DFT results

| compound | symmetry | method | result |
|---|---|---|---|
| Y$_{2}$ScB$_{6}$ | P6/mmm | PBE | bulk elastic modulus 170 GPa |
| MgCdSiS$_{4}$ | I$\bar{4}$ | r2SCAN | crystal density 2.88 g/cm3; decomposition energy (negative if stable) 26 meV per atom; atomization energy per atom 3.79 eV atom⁻¹ |